Calculated properties

Compound, Symmetry, Theory, Thin-film extinction coefficient (k) at λ = 365 nm, Re(ñ) of the film at 365 nm
Sr2AuSi3, Pmma, "r2SCAN, with independent particles", 2.28, 2.73
Cr2N, P21/c, "r2SCAN, with independent particles", 2.76, 2.73